PBEsol on HSE06 geometries gives zinc on a lattice site in diamond cubic Si (charge -1, spin 1/2, about Cs symmetry, nucleus: Si with 4 Si at 2.36 Å, 7.73 Å from the atom with the most spin, mean of 2 alike) an atomic spin population (Voronoi partitioning) of 0.012 electrons.
hybrid DFT (HSE06) predicts that the complex formed by a vacancy on the oxygen sublattice and substitutional carbon on the silicon site in alpha-quartz O2Si (charge -1, spin 1/2, about C1 symmetry, nucleus: Si with 3 O at 1.61 to 1.65 Å and 1 C at 1.87 Å, 1.87 Å from the atom with the most spin) has an atomic spin population (Voronoi partitioning) of 0.046 electrons, a l = 0 projected spin population in the atom's PAW sphere of -0.007 electrons, a PAW-sphere p spin population of the atom of 0.002 electrons and a d-projected spin magnetization within the atom's PAW sphere of 0.015 electrons.
r2SCAN on HSE06 geometries gives B on Si's site in 4H-SiC (P63mc) (4H polytype, charge 0, spin 1/2, on the hexagonal site of Si, about Cs symmetry, nucleus: C with 4 Si at 1.89 Å, 2.96 Å from the atom with the most spin, mean of 2 alike) an atomic spin population (Voronoi partitioning) of 0.051 electrons.
hybrid DFT (HSE06) predicts that substitutional copper on the hafnium site in monoclinic HfO2 (P21/c) (charge +1, spin 1, about C1 symmetry, nucleus: Hf with 7 O at 2.06 to 2.17 Å, 4.44 Å from the atom with the most spin) (remark: a lower, rearranged state exists; the ground state is unsure) has an atomic spin population (Voronoi partitioning) of -0.017 electrons, a l = 0 projected spin population in the atom's PAW sphere of -0.001 electrons, a PAW-sphere p spin population of the atom of -0.001 electrons and a d-projected spin magnetization within the atom's PAW sphere of -0.017 electrons.